DFT results

Task: estimate the r²SCAN+rVV10 result for the reaction Cl* + H* → HCl(g) (recombinative desorption; both atoms leave one Si atom) with both atoms from the first of two neighbouring top atoms that aren't dimerised (SiH-Cl and SiH-H) on otherwise H-covered Si(001)-2×1, strained by +3.0% in its plane (2.51 nm² cell).
Answer: TS distance between the H and Cl atoms that become bonded 1.43 angstrom, R(Si-H) in the transition-state geometry, bond broken 1.83 angstrom, R(Si-Cl) in the transition-state geometry, bond broken 2.91 angstrom and lower limit of the transition-state imaginary frequency 109 cm-1

Task: estimate the r²SCAN+rVV10 result for the reaction O-HfCl(OH)2* + H2O → O-Hf(OH)3* + HCl (co-reactant's ligand exchange; following O-H* + HfCl4 → O-HfCl3* + HCl and then O-HfCl3* + H2O → O-HfCl2(OH)* + HCl and then O-HfCl2(OH)* + H2O → O-HfCl(OH)2* + HCl; the grafted Hf is bonded to one O and one OH of the surface) on α-cristobalite SiO$_2$(101) with 4.9 single Si-OH groups per nm² (surface supercell of 1.63 nm²) (remark: the saddle may be that of another motion).
Answer: TS distance between the H and Cl atoms that become bonded 1.34 angstrom, TS distance between the Hf and O atoms that become bonded 1.98 angstrom, R(O-H) in the transition-state geometry, bond broken 1.60 angstrom, R(Hf-Cl) in the transition-state geometry, bond broken 3.66 angstrom and lower limit of the transition-state imaginary frequency 27 cm-1